Computed values

the C54 TiSi2(001) / 4 atomic planes of hcp Ti(0001) / C54 TiSi2(001) junction (bottom to top, 7:19:7 surface-cell matching, strain up to 1.2%, close-packed rows rotated by 11° then 11° from one crystal to the next, a < b < c) was studied in LDA + Landauer transport (remark: the same calculation in r2SCAN missed its lab check on sharp joins of pure metals; an idealized interface; its magnetic state is unsure; a lower structure may exist), where its specific resistance of one spin channel alone (spin up) equals 7.26 fΩ m² and its specific resistance of one spin channel alone (spin down) equals 7.26 fΩ m². a shorted capacitor of polar (Pca21) ZrO2 (111) between Si-ended NiSi2(111) electrodes (6 cation planes thick, fluorite-type NiSi2 strained to fit the film, abrupt single-domain model, polarization counted from cubic fluorite) was studied in HSE06 band edges on the r2SCAN+rVV10 line-up (remark: this method missed its lab check; the electrode is strained by up to 5.6%), where its electron barrier (interface that the polarization points away from) equals 1.27 eV, its electron barrier (interface that the polarization points toward) equals 1.67 eV, its hole barrier (interface that the polarization points away from) equals 4.27 eV and its hole barrier (interface that the polarization points toward) equals 3.87 eV. An In atom (with a share of the trapped electrons; neighbours O at 2.11, 2.11 and 2.17 Å; nearest metal Ga at 2.68 Å; 1.59 Å from the defect) at an O vacancy (charge 0; the missing O was bonded to 1 In and 2 Ga; nearest metals In at 1.6 Å, Ga at 1.6 Å, Ga at 2.5 Å, Ga at 3.3 Å and Ga at 3.6 Å) in underdense amorphous InGaZnO4 of density 4.75 g/cm³ was studied in LAK ΔSCF on r2SCAN geometries (remark: not checked against measurements; a learned potential made the glass; includes a lasting rearrangement of the glass), where its core-level In 3d binding-energy shift (relative to its element's mean in the defect-free film) equals -0.47 eV. Within r2SCAN-D4//ωB97X-D3(BJ), the gas-phase ligand exchange Rh(CH2CHCHCH2)Cp + AlCl3 → Rh(CH2CHCHCH2)Cl + AlCpCl2 (remark: not checked against measurements) is found to have a transition-state enthalpy at 298 K (relative to the separated reactants, singlet path, step 1 of 2) of -14.6 kJ/mol. Within RPBE, Cu(111) with adsorbed NO and no other surface species or termination layer (molecular adsorbate, areal density 1.14 nm⁻²) is found to have a shortest bond from adsorbate N to surface Cu of 2.02 Å. Within ωB97M-V//ωB97X-D3(BJ), the gas-phase dissociation ZnCpMe → ZnMe + Cp (remark: not checked against measurements) is found to have a bond dissociation energy at 0 K of 3.09 eV. Within r2SCAN+rVV10, Hf0.5Zr0.5O2 (Pca2₁) doped with Ge at 6.25% of the cation sublattice ((111) film, +2% biaxial strain, Hf15Zr15Ge2O64 SQS cell, homogeneous polarization switching via Pbcm with O crossing the cation planes) is found to have a volume per cation site (at the transition state) of 33.54 Å³ and a calculated band gap (at the transition state) of 4.05 eV. Within PBEsol, Pca2₁ Hf0.5Zr0.5O2 with 6.25% Al on cation sites, compensated by vacancies on 1.56% of O sites (lattice-matched to the polar phase's (001) plane under -3% biaxial strain, own minimum-energy orientation, cation disorder from a single Hf15Zr15Al2O63 SQS) (remark: not checked against measurements) is found to have a calculated band gap (counting any defect levels) of 3.59 eV.